Computed values

| crystal | case | method | site spin magnetisation (Voronoi-cell integration) [electrons] |
|---|---|---|---|
| m-ZrO₂ | complex of an O vacancy defect and an O vacancy defect, charge +1, spin 1/2, on the O site with 4 Zr at a mean 2.21 Å and the O site with 3 Zr at a mean 2.09 Å, about C1 symmetry, nucleus: Zr with 7 O at 2.05 to 2.28 Å, 6.3 Å from the atom with the most spin | PBEsol on HSE06 geometries | 0.004 |